{"compound": "bilayer of MoSiGeN4 (N-Si-N-Mo-N-Ge-N from the bottom) on MoSi2N4 sliding from AbBcBbA BcCaCcB to AbBcBbA CaAbAaC stacking", "system": "sites labeled bottom to top, uppercase for anions and lowercase for cations, strained to the same lattice parameter", "method": "HSE06-D3(BJ) on r²SCAN+rVV10 geometries", "remark": "not checked against measurements", "change in the electrostatic potential jump, upper minus lower vacuum [mV]": -278.0, "switchable P_2D (half the absolute change in vertical dipole per area) [pC/m]": 1.231}